- Br1 I4 K5 in C2/m: r2SCAN+rVV10 net moment 0.0 μB/atom
- zircon-type HoVO4: DFT (r2SCAN) density 5.91 g/cm³, energy above competing phases -196 meV/atom